Simulation summary

## Hf<sub>2</sub>Cr<sub>3</sub>Si (P6<sub>3</sub>/mmc)
r2SCAN results
formation enthalpy: -0.21 eV atom⁻¹